Simulation summary

Crystal & Symmetry & Case & Method & Remark & Result \\
\hline
Nb$_{12}$WO$_{33}$ & No. 5 & - & hybrid DFT (HSE06) & - & formation energy -2.70 eV atom⁻¹ \\
Nb$_2$CuZn$_3$ & No. 194 & - & DFT (r2SCAN) & the magnetic order is undecided & total magnetic moment per atom 0.04 μB/atom \\
Ba2AlOsF12 & R-3 & - & the spin-polarised Bethe-Salpeter equation (on G0W0's levels from HSE06) & - & lowest d–d excitation energy from the Bethe–Salpeter equation 4.42 eV \\
NaAgTiSe$_3$ & No. 162 & - & G₀W₀@r2SCAN & - & electron lifetime τ(E$_c$ + 15 eV) from G_0W_0 0.48 fs \\
Li$_2$NiSi & No. 216 & compare: mixture & DFT (PBEsol) & - & GGA-PBEsol bandgap E$_g$ 0.00 eV \\
Na$_2$NiHfO$_4$ & No. 10 & - & DFT (r2SCAN) & - & largest atomic magnetic moment 1.64 Bohr magnetons; saturation magnetization 0.00 T; energy gain of the FM state over the most stable alternative spin configuration -4 meV per magnetic atom \\
BaWON2 & Pna21 & - & r2SCANh, of the electrons alone, at long wavelengths & - & birefringence Δn 0.402; refractive index n 2.563 \\
Tl2Ag2TeS & P21/m & - & r2SCAN+rVV10 & - & bulk modulus B$_0$ 48 GPa \\